Simulation summary

short-circuited capacitor of tetragonal P4mm BaTiO₃ (001) between a SrO-terminated SrRuO₃(001) bottom electrode and an Ag(001) top electrode, slab of 17 cation planes, TiO₂-terminated, cubic perovskite SrRuO₃ and fcc Ag strained to fit the film, sharp single-domain model, P directed toward the bottom interface by r2SCAN+rVV10 (remark: not checked against measurements; carriers spilled into the film in r2SCAN+rVV10, so barriers and fields reflect a pinned band edge, not the interface) -> out-of-plane zero-field polarization of the structure at the film center 35.8 μC/cm2
bare GaN(101̄0) slab, recoil ejection of Ga from the surface, cell 0.99 nm², 0 K, Ga lying 0.26 Å below the highest atom (3 Ga-N bonds to the surface) recoiling with 10.73 eV at 25° from the outward normal, azimuth random and open, single trajectory by r2SCAN molecular dynamics -> atomic-sphere magnetic moment of the Ga at t = 105.38 fs 0.01 μB, atomic-sphere magnetic moment of the Ga at t = 130.64 fs 0.07 μB
reaction SiH3CH3* → CH3* + SiH3* on Si-terminated PtSi(011) (axes b < a < c) precovered with 4.4 PF3 per nm², simulation cell of 1.58 nm² in the surface plane by r2SCAN+rVV10//rev-vdW-DF2 (remark: the same calculation in rev-vdW-DF2 missed its lab check on clean surfaces' barriers; the layer rearranges into a lower form than its reference; an adsorbed state may be short-lived; counts from the reactant's rearranged layer; the search may have missed a lower arrangement of the layer) -> Ea of the reverse step, with the products adsorbed apart as the reference 2.65 eV
gas-phase TS for protolytic formation of Pt(HCOO)(CH₃)(CO)₂ from Pt(CH₃)₂(CO)₂ and HCOOH with release of CH₄, on the singlet potential energy surface by ωB97X-D3(BJ) -> r(Pt–C) for the bond being broken 2.27 Å, breaking-bond Pt-C MBO 0.46, r(H–O) for the bond being broken 1.49 Å, breaking-bond H-O MBO 0.25, incipient Pt–O bond distance 2.89 Å, Pt–O Mayer bond order (forming bond) 0.11
fluorine atom adsorbed on the Co/Si termination of CoSi₂(110), fluorine in the energetically favored site, area density 1.2 nm⁻² by r2SCAN+rVV10 on rescaled rev-vdW-DF2 geometries (remark: the same calculation in rev-vdW-DF2 missed its lab check on pure metals) -> chemisorption energy of F relative to HF(g) − ½ H₂(g), negative if exothermic -1.30 eV
bare Ta(110), ordered monolayer of the phosphonic acid C18H39O3P (R-PO(OH)2 → RPO3* + H2, R = octadecyl) by rev-vdW-DF2 (remark: this kind of calculation missed its lab check) -> surface coverage that minimizes the energy per molecule (out of 3.72, 4.35 and 5.21) 3.72 molecules/nm²
a-In–Ga–Zn–O with cation ratio In:Ga:Zn = 2:3:1, In atom (bonded to 5 O at 2.08 to 2.25 Å), defect-free, melt-quenched sample 5 by HSE06 on r2SCAN geometries (remark: such values missed their lab check, which had only other elements; a learned potential made the glass) -> C_Q(¹¹⁵In) -272 MHz
homogeneous gas-phase protolytic reaction between Ta(NH₂)₂F₃ and NH₃ producing Ta(NH₂)₃F₂ and HF by transition-state theory with Eckart tunneling on r2SCAN-D4//ωB97X-D3(BJ) (remark: the same calculation in ωB97M-V missed its lab check on rates) -> log10 of the high-pressure-limit rate constant (cm³ molecule⁻¹ s⁻¹) at 100 °C -23.5, log10 of the high-pressure-limit rate constant (cm³ molecule⁻¹ s⁻¹) at 200 °C -20.7, log10 of the high-pressure-limit rate constant (cm³ molecule⁻¹ s⁻¹) at 300 °C -19.2, log10 of the high-pressure-limit rate constant (cm³ molecule⁻¹ s⁻¹) at 400 °C -18.3
gaseous TaO(OH)2, name: dihydroxooxotantalum by G0W0@ωB97X-D3(BJ)//ωB97X-D3(BJ) (remark: not checked against measurements) -> binding energy of occupied level 7 counted down from the HOMO, degenerate levels counted once 13.9 eV, binding energy of occupied level 8 counted down from the HOMO, degenerate levels counted once 17.7 eV, binding energy of occupied level 9 counted down from the HOMO, degenerate levels counted once 27.1 eV, binding energy of occupied level 10 counted down from the HOMO, degenerate levels counted once 31.0 eV
3C-SiC, complex of a boron substitutional on carbon and a nitrogen substitutional on carbon (BC–NC), 3C polytype, charge +1, spin 1/2, about Cs symmetry, nucleus: C with 4 Si at 1.89 to 1.90 Å, 3.07 Å from the atom with the most spin, mean of 2 alike by r2SCAN on HSE06 geometries (remark: in a test radical the isotropic part was over 25% off the all-electron value) -> isotropic HFCC for ¹³C 21.4 MHz, ¹³C anisotropic hyperfine parameter b (A∥ = a + 2b) 8.76 MHz
monoclinic HfO2 [P21/c], Si on Hf's site next to W on Hf's site, charge +1, spin 1/2, about C1 symmetry, nucleus: Hf with 7 O at 2.06 to 2.28 Å, 3.43 Å from the atom with the most spin by DD-PBE0 on HSE06 geometries (remark: hardly checked against measurements for such a metal; the isotropic part lacks core polarization) -> A_iso(¹⁷⁷Hf) 25.6 MHz, axial part (A∥ − A_iso)/2 of the ¹⁷⁷Hf hyperfine tensor 0.68 MHz
bare InAs(110), etch step *InBr2 + HBr(g) → *InBr2-Br + H (on 1 Br) (HBr splitting its H-Br bond; once the site has reacted with 2 HBr), 1.57 nm² cell by r2SCAN+rVV10 (remark: the reference surface relaxed to a lower form; the saddle covers only a later part of the step; the site starts with other ligands than the equation's; charges from the smooth valence density) -> transition-state Bader charge summed over all atoms of the incoming gas -0.07 e